According to r2SCAN+rVV10 with HSE06 band edges, P4/ncc Sr3SiO5(101) on R-3m BaGeF6(11-20) has an Ev(Sr3SiO5) - Ev(BaGeF6) of 4.32 eV and an Ec(Sr3SiO5) - Ec(BaGeF6) of 1.37 eV.
At the r2SCAN+rVV10 with HSE06 band edges level, tetragonal AlInP2 (100) [zincblende (110)] on a cubic BeS (110) substrate shows an Ev(AlInP2) - Ev(BeS) of 1.66 eV and an Ec(AlInP2) - Ec(BeS) of -0.231 eV.
At the r2SCAN+rVV10 with HSE06 band edges level, cubic SiC2N4 (110) on a cubic KTaO3 (110) substrate shows an Ev(SiC2N4) - Ev(KTaO3) of 0.164 eV and an Ec(SiC2N4) - Ec(KTaO3) of 2.30 eV.
According to r2SCAN+rVV10 with HSE06 band edges, tetragonal Cu2CdSiTe4 (001) on a cubic BaZrO3 (100) substrate has an Ev(Cu2CdSiTe4) - Ev(BaZrO3) of 1.98 eV and an Ec(Cu2CdSiTe4) - Ec(BaZrO3) of -1.56 eV.